{"formula": "Si(100)-(2×1), with one NH2 and one H on each dimer, and every NH2 on the same side of the row", "case": "band of the wag of NH2 bonded to Si (mixed with the Si-N stretch of NH2 bonded to Si; 4 modes per cell) at the reacting site before the step N-H* + MoO2Cl2 → N-MoO2Cl* + HCl, 1.2 nm² cell", "xc": "GGA-PBEsol", "intensity-weighted harmonic frequency ΣI_iω_i/ΣI_i [cm-1]": 521}
{"formula": "alpha-cristobalite SiO₂ (101) surface carrying 4.9 × 10¹⁴ single silanols/cm²", "case": "band of the torsion of OH bonded to Si (one mode per cell) at the reacting site before the step O-HfCl3* + H2S → O-HfCl2(SH)* + HCl (earlier: HfCl4 binds at O-H and loses Cl as HCl), 1.6 nm² cell", "xc": "r²SCAN+rVV10", "remark": "such values missed their lab check in r2SCAN+rVV10", "wave number (harmonic) [cm-1]": 509, "harmonic wavenumber with deuterium substituted for hydrogen [cm-1]": 369}